Calculated properties

crystal	symmetry	functional	result
CaSc2Se4	Cmcm	DFT-r2SCAN	quadrupole coupling size (Sc) 10.1 MHz; highest NQR line (Sc) 2.14 MHz
BaCa2Ag2	I4/mmm	DFT-r2SCAN	quadrupole coupling size (Ca) 0.072 MHz; highest NQR line (Ca) 0.015 MHz; field gradient Vzz (Ag) -6.65 ×10²¹ V/m²; field gradient's asymmetry (Ag) 0.00
ZrFe5B2	Immm	DFT-r2SCAN	absorption of a small sphere in water (400 to 700 nm) 14 μm²/μm³; absorption of a small sphere in water (700 to 1350 nm) 4.2 μm²/μm³
Sr2CoPdN	P4/mmm	DFT-r2SCAN	net moment 0.00 μB per atom